We ran SevenNet-l3i5 (machine-learned potential) on Zn-site In (InZn) in tetragonal Mg₂HgZnTe₄ (magnesium mercury zinc telluride) (P4̄m2) (on 1 of 4 sublattice sites) and found that its substitution energy is 0.5 eV.

We ran DFT (PBEsol) on orthorhombic RbK₂V₃Cl₁₈ (rubidium potassium vanadium chloride) (Imm2) and found that its density ρ is 2.364 g/cm^3, its mean nearest-neighbour distance is 2.394 Å, its unit-cell parameter a is 6.850 Å, its cell parameter along the b axis is 20.45 Å, its lattice constant c is 9.573 Å and its mean nearest-neighbour (NN) distance of potassium for a coordination number of 12 is 3.390 Å.

When trigonal HfZr₃Sb₂As₂ (P3m1) is calculated with BEEF-vdW, the mean density of states in a window of roughly ±0.4 eV centred on EF is 0.334 states/eV per atom.

We ran MS-B86bl on a (100)-oriented film of HfPt₂Cu intermetallic (film thickness ca. 8 Å, Miller indices {110} in the underlying tetragonal lattice, Zn substitution at the outermost Cu positions) and found that its calculated bandgap is 0.0 eV.